First-principles data

SevenNet-0 (machine-learned potential) gives cubic KIrIn in No. 216 a longitudinal acoustic velocity (polycrystalline average) of 3.129 km s⁻¹, a vt (polycrystal) of 1.730 km s⁻¹ and a Debye temperature from elastic constants of 192.6 K.

PET-MAD-S 1.6 (machine-learned potential) predicts that tetragonal La₂AsF₂Cl in No. 99 has an elastic constant C44 of 26.62 GPa.

DFT (LDA) gives orthorhombic GeSi₃O₈ in No. 71 (remark: doubtful: it includes the strain energy of another functional's geometry) a ΔHf of -2.86 eV per atom.

DFT-PBEsol predicts that rhombohedral Sn₂Ge₂SSe₃ in No. 166 (under biaxial strain of +0.8% in the (0001) plane) has a lattice parameter along the a axis of 4.046 Å, a unit cell dimension c of 39.39 Å, a crystal density of 5.812 g/cc, a mean NN distance of 2.831 Å, a smallest first-neighbour distance of selenium of 2.806 Å and a longest center-to-vertex distance in the Se coordination polyhedron of 2.950 Å.

DFT-r2SCAN gives Li3PS4 in I-42m (at 5 GPa) a theoretical band gap of 3.16 eV.

DFT-PBEsol predicts that cubic tantalum metal in No. 229 has a Fermi-level density of states of 1.272 states/eV per atom and a mean Fermi speed of 6.361 10⁵ m/s.

DFT-PBE gives trigonal Zr₂VCN₂ in No. 164 (in the Ti₂VCN₂ lattice) (remark: doubtful) a density of states within about 0.2 eV of the Fermi energy of 0.335 states/eV per atom, an unscreened plasma energy averaged over polarisation directions of 4.878 eV, an in-plane Drude plasma frequency of 4.806 eV, a Drude plasma energy ħω_p along the c axis of 5.018 eV, a ρ × λ (directional average) of 12.18 10⁻¹⁶ Ω m² and a bulk resistivity × MFP, basal plane of 11.47 10⁻¹⁶ Ω m².

PBEsol+D3(BJ) gives monoclinic Al₄SbPAs₂ in No. 6 a theoretical direct gap Eg,dir of 0.616 eV.

DFT-PBEsol gives trigonal PbHg₂STe₂ in No. 156 a ΔHf of -0.10 eV per atom.

DFT (LDA) gives TaNbRu6 in P4/mmm (remark: doubtful: it includes the strain energy of another functional's geometry) a ΔHf of -0.14 eV per atom.

DFT-PBEsol gives a two-dimensional crystal of Bi₃SbSe₆ an IP of 5.77 eV.

MS2 gives cubic Mn3Ga in Fm-3m (spins alternating (110) planes) (remark: doubtful: it includes the strain energy of another functional's geometry) an energy referenced to the solution from a ferromagnetic initial guess of 97.48 meV per Mn atom.